Computed values

Task: estimate the EAM (force field) result for palladium.
Answer: compression modulus 195 GPa
Experiment gives it a bulk modulus of 189 GPa (isothermal).

Q: What does DFT (LDA) give for alpha-germanium monosulfide?
A: The compression modulus is 45 GPa.
Experiment gives GeS (Pnma) a bulk modulus of 40.7 GPa (alpha-SnS type).